Calculated properties

SrAl<sub>4</sub>O<sub>7</sub> [C2/c, no. 15]
functional: DFT-r2SCAN
first-step gravimetric water uptake from ice, relative to the starting solid: 3.5 %